## VZnCaO4 [No. 74]
GGA-PBEsol results
energy of formation: -2.24 eV per atom